Computed values

[TASK on r²SCAN+rVV10 geometries] TiN/o-ZrO₂/TiN stack in short circuit ((001)-oriented Pca2_1 film, Ti-terminated (111) electrodes), 8 cation planes thick, rock-salt TiN strained to fit the film, abrupt single-domain model, polarization counted from cubic fluorite, with 1/2 F added for each outermost cation at its top interface, polarized away from the top interface (remark: not checked against measurements; a band edge is near the Fermi level in r2SCAN+rVV10, so carriers may spill into the film): out-of-plane electric field in the film (negative if it opposes the polarization) = -4.3 MV/cm